Calculated properties

compound & symmetry & case & theory & remark & result \\
\hline
GaAs & F-43m & Ga on As's site at the As core of the Lomer edge dislocation, Burgers vector 1/2⟨110⟩, line along ⟨110⟩, glide plane (001), core structure: 5/7 ring, one defect per 16.0 Å of line & r²SCAN & the crystal between the cell's cores is strongly sheared & distance from Ga to its nearest atom (at the core, charge -2) 2.42 Å; Löwdin charge of Ga (at the core, charge -2) -0.28 e; distance of its best site from the core's centre (charge -2) 4.8 Å; excess Voronoi volume of its best site in the clean core (charge -2) 9.0 % \\
bare Pd(111) & - & recoil ejection of Pd from the surface, kick along the outward normal to the Pd atom, which has 9 Pd-Pd bonds to the surface and is outermost, 0.79 nm² cell at 0 K, one trajectory after a recoil of 5.729 eV & r2SCAN molecular dynamics & - & gain in potential energy (at 159.88 fs) 4.79 eV; gain in potential energy (at 207.88 fs) 4.97 eV \\
chd adsorbed on Mo(110) precovered with 8.0 Cl per nm² & - & 1.12 nm² cell, chd: 1,3-cyclohexadiene & r2SCAN+rVV10//rev-vdW-DF2 & the same calculation in rev-vdW-DF2 missed its lab check on clean surfaces; it binds differently on the clean surface & change in adsorption energy from the clean surface (positive if weaker) 2.60 eV \\
ferroelectric orthorhombic HfO₂ & - & Sc substituting for Hf complexed with C substituting for O (ScHf–CO), charge +3, at a 3-fold site of O, C1 symmetry, local vibrational mode: the highest of 3 & r²SCAN & - & share of the mode's kinetic energy (on the defect's C) 0.64; share of the mode's kinetic energy (on an O 1.31 Å from the defect's C) 0.27; share of the mode's kinetic energy (on an O 1.33 Å from the defect's C) 0.09 \\
Pca2_1 Hf₀.₅Zr₀.₅O₂ (100) slab in vacuum (6 cation layers) & - & polar axis c, Hf and Zr in alternate planes, with 2 NH3 taken up on each face per 26 Å² cell & LDA on r2SCAN+rVV10 geometries & not checked against measurements; sensitive to the arrangement of H & vacuum level at the polarization's positive face minus that at its negative face -0.28 eV \\
hydroxylated bixbyite In2O3(111), with 3.4 bridging OH per nm² & - & O atom (in C2H3O2; bonded to C, and to In of the surface; one of 2 alike) of the adsorbed product of the step OH* + AcOH → OAc* + H2O, coverage 0.56 per nm² & PBEsol ΔSCF on r2SCAN+rVV10 geometries & not checked against measurements; the product may have lower forms & core-level O 1s binding-energy shift (relative to O bonded to C in gaseous AcOH) -2.08 eV \\
unpassivated germanium (100) in the p(2×2) tilted-dimer structure & - & C atom (in CH3; bonded to 3 H, and to Ge of the surface; one of 2 alike) of the adsorbed product of the step InMe2* → InMe* + Me* (earlier: InMe3 dissociates at its bond to Me), coverage 0.78 per nm² & r2SCAN ΔSCF on r2SCAN+rVV10 geometries & not checked against measurements; the product may have lower forms & core-level C 1s binding-energy shift (relative to C bonded to 3 H and In in gaseous InMe3) -0.71 eV; initial-state part of the C 1s shift (relative to C bonded to 3 H and In in gaseous InMe3) 1.11 eV; final-state (screening) part of the C 1s shift (relative to C bonded to 3 H and In in gaseous InMe3) -1.82 eV \\
Langmuir–Hinshelwood step cyclo[CCH(O)CH₂CH₂CCHCH₂CH₂](a) + O(a) → cyclo[CCCH₂CH₂CCH(O)CH₂CH₂](a) + OH(a) over Ir(100) & - & - & rev-vdW-DF2 & - & C-H distance in the transition state (breaking bond) 1.29 Å; H-O distance in the transition state (forming bond) 1.32 Å; magnitude of the transition state's imaginary frequency (rigid slab) 1317 cm-1; net Bader charge on the adsorbate in the transition state -1.39 e; zero-point correction to the forward barrier -0.09 eV \\
HfO₂:Er (Pca2₁, 6.25% cation-site substitution, 1.56% of O sites vacant for charge balance) & - & (001) film at +2% biaxial strain, one quasi-random Hf30Er2O63 cell & HSE06 on r2SCAN+rVV10 geometries & not checked against measurements; 4f levels left out & calculated band gap (counting any defect levels) 4.9 eV \\
amorphous In-Ga-Zn oxide (In:Ga:Zn = 5:1:6) & - & In atom (bonded to 5 O; 2.04 Å from the defect) at an O vacancy with one H 2.7 Å away (charge -1; as H on metal; the missing O was bonded to 1 In and 3 Zn; the metals nearest to the vacant site are Zn at 1.6 Å, Zn at 1.8 Å, In at 2.0 Å, Zn at 2.2 Å and Zn at 3.1 Å) & r²SCAN & such values missed their lab check, which had only other elements; a learned potential made the glass; it may ionize in a larger cell; metals trap two of the electrons, and in HSE06 such forms are almost never as stable as charge +1 & quadrupole coupling C_Q of ¹¹⁵In 256 MHz; field-gradient asymmetry η 0.78 \\
bilayer of GaSe-type GaInS2 (S-Ga-In-S from the bottom) on HfSe2 in AbC AbbA stacking & - & sites lettered from the bottom, anions in capitals, strained to a common lattice & optB86b-vdW & not checked against measurements & valence band maximum relative to the vacuum above -5.973 eV; conduction band minimum relative to the vacuum above -5.504 eV \\
gaseous Nb(iPr)Cl4 & - & name: tetrachloro(isopropyl)niobium & binary-encounter-Bethe (BEB) theory on G0W0 levels//ωB97X-D3(BJ) & not checked against measurements & peak total electron-impact ionization cross section 27.3 Å²; electron energy at the peak of the ionization cross section 70 eV \\